Computed values

Task: estimate the HSE06 result for a (0001)-oriented surface of Co1 Ir1 in #166 (slab thickness = 8.3 Å).
Answer: workfunction 5.6 eV

Q: What does PBEsol give for neutral Li(Mn) in lithium manganese(III) oxide in #70 (cell size N_atoms = 32)?
A: The cell spin magnetic moment is 4 μB and the maximum local spin moment is 3.170 μB.

Q: What does MACE-MPA-0 (machine-learned potential) give for Au(Zn) in orthorhombic zinc germanium nitride (sublattice concentration 1/8)?
A: The substitution energy E_sub is 3.5 eV.

Task: estimate the r²SCAN result for a (11-20)-oriented surface of Ba2 Ga6 Pd1 Pt1 in #166 (slab thickness = 13.1 Å) (remark: doubtful: the cells may differ in a second way, such as a distortion that only some of them made, so their differences needn't come from the stated change).
Answer: surface energy 0.8 J m⁻²